Calculated properties

crystal	space group	case	lab value	theory	remark	result
LaRuBN	No. 129	-	-	PBEsol	doubtful	electron-phonon resistivity at 300 K 27.4 μΩ-cm
Cu2ZnGeTe2Se2	P1	-	-	r2SCAN	doubtful: the gap is so narrow that the bands may be inverted	hole effective mass (harmonic mean over directions) 0.141 mₑ
SrNiSnGe2	I4mm	-	-	r²SCAN+rVV10	-	ΔHf -0.45 eV/atom
RbAgTiF₆	No. 149	-	-	r²SCAN+D3(BJ)-ATM	doubtful	conduction-band effective mass 6.20 mₑ
anatase-type ZrO₂	No. 141	-1.2% biaxial strain in the (110) plane	ZrO2 (phase not stated): band gap = 5.8 eV (gate oxide)	mBJ	-	computed bandgap energy 4.83 eV
ordered AuInTe₀.₅Se₁.₅	No. 5	-	-	r2SCAN	-	avg. NN distance at the Au site (4 neighbors) 2.802 Å
CaZn₄Se₄Te	No. 44	-	-	PET-MAD-S 1.6 (machine-learned potential)	-	ΔHf -1.00 eV/atom
B₃PAsSb	No. 44	-	-	MS0	-	ΔHf -0.01 eV/atom